Simulation summary

KNbO3 (perovskite), (001)-oriented film under +3% biaxial strain, Amm2 phase, pseudocubic axes with a ≤ b by LDA (remark: not checked against measurements) -> polar displacement parallel to a averaged over niobium sites 0.166 angstrom, average Nb polar off-centering along b 0.166 angstrom, c component of the average Nb polar displacement 0.000 angstrom